{"compound": "non-crystalline InGaZnO4 with 6.9 surface OH groups per square nanometer", "system": "reaction Hf(NEtMe)4 → Hf(NEtMe)3* + NEtMe* (Hf(NEtMe)4 = tetrakis(ethylmethylamido)hafnium), 2.33 nm² cell", "method": "r2SCAN+rVV10", "remark": "one patch of a glass that a learned potential made; the slab has a lower form", "length of the Hf-O bond created by the reaction, measured in the product [Å]": 2.17, "length of the N-Zn bond created by the reaction, measured in the product [Å]": 2.13}
{"compound": "bare amorphous HfO2", "system": "reaction Hf(MeCp)2Me(OMe) → Hf(MeCp)2(OMe)* + Me* (Hf(MeCp)2Me(OMe) = methoxo(methyl)bis(methylcyclopentadienyl)hafnium), 1.19 nm² cell", "method": "r2SCAN+rVV10", "remark": "one patch of a glass that a learned potential made", "length of the Hf-O bond created by the reaction, measured in the product [Å]": 2.00, "length of the C-Hf bond created by the reaction, measured in the product [Å]": 2.24}
{"compound": "hydroxylated hexagonal La2O3(0001) slab with a surface OH concentration of 10.0 nm⁻²", "system": "reaction Hf(NMe2)4 → Hf(NMe2)3* + NMe2* (Hf(NMe2)4 = tetrakis(dimethylamido)hafnium), 1.20 nm² cell", "method": "r2SCAN+rVV10", "remark": "the slab has a lower form; the surface has many forms, and lower ones may exist", "length of the Hf-O bond created by the reaction, measured in the product [Å]": 2.11, "length of the N-La bond created by the reaction, measured in the product [Å]": 2.59}